Calculated properties

PET-OMat-S (machine-learned potential) gives kesterite-type Cu2NiGeS4 a minimum optical phonon frequency ω_min at the Γ point (imaginary modes negative) of 80.98 cm⁻¹.
PBEsol gives monoclinic Cu2CdSnS2Se2 (No. 5) (+1.5% isotropic strain within the (001) plane) a minimum optical phonon frequency ω_min at the Γ point (imaginary modes negative) of 52.89 cm⁻¹.
PBEsol gives tetragonal MoAgNi2 (No. 139) a minimum optical phonon frequency ω_min at the Γ point (imaginary modes negative) of 169.8 cm⁻¹.
PBEsol gives orthorhombic La4Cu3Ge (No. 25) (+1.6% isotropic strain within the (001) plane) a minimum optical phonon frequency ω_min at the Γ point (imaginary modes negative) of 16.82 cm⁻¹.